Simulation summary

| Crystal | Symmetry | Case | Method | Density of states within about 0.2 eV of the Fermi energy [states/eV per atom] |
|---|---|---|---|---|
| hexagonal close-packed Ir (10-10) surface | - | 9.4 Å thick film | r²SCAN | 1.125 |
| anti-CdI2-type Ti<sub>2</sub>O (11-20) surface | - | 7.4 Å thick film | LDA | 0.939 |
| ordered Sn<sub>0.5</sub>Si<sub>2.5</sub>C | Cm, No. 8 | - | r²SCAN | 0.056 |
| TaWSi<sub>4</sub> (100) surface | C2/m, No. 12 | 4.0 Å thick film | PBE | 0.755 |